Calculated properties

phosphorus replacing nickel at a Σ9 (221)/[1-10] symmetrical tilt grain boundary in NiAl with the CsCl structure (solute coverage 4.06 atoms/nm²) was studied in r²SCAN (remark: a lower structure may exist), where its shortest P–Ni interatomic distance equals 2.24 Å, its shortest P–Al interatomic distance equals 2.49 Å, its P solute Bader net charge equals -1.51 e and its increase in normal expansion over the pure, solute-free grain boundary equals 0.13 Å.